Simulation summary

We ran PBEsol on CoFe (101̄0) (#166) (4.3 Å thin film) and found that its vacuum work function is 4.69 eV. We ran PBEsol+D3(BJ) on an isolated sheet of alpha-arsenic (layer number N = 1) and found that its CBM depth below vacuum is 3.82 eV. We ran r²SCAN on ScBSe3 (I-4m2) and found that its density of states within about 0.2 eV of the Fermi energy is 0.302 states/eV per atom. We ran PBE on β-cobalt metal (111) (16.0 Å thin film) and found that its density of states within about 0.2 eV of the Fermi energy is 0.994 states/eV per atom, its spin polarisation near the Fermi level is -69.16 % and its maximum site-projected spin moment is 1.774 Bohr magnetons.